Simulation summary

LAK on r2SCAN geometries predicts that an O atom (bonded to 3 In and 1 Zn; 2.96 Å from the defect) at an O vacancy holding two H (charge +2; as one H on metal and a hydroxyl; the missing O was bonded to 2 In and 1 Ga; nearest metals Ga at 1.8 Å, In at 2.4 Å, Zn at 2.9 Å, In at 3.0 Å and In at 3.7 Å) in melt-quenched amorphous InGaZnO4 (quench rate 270 K/ps) (remark: such values missed their lab check; a learned potential made the glass) has an electric quadrupole coupling constant C_Q of the O-17 nucleus of 2.10 MHz.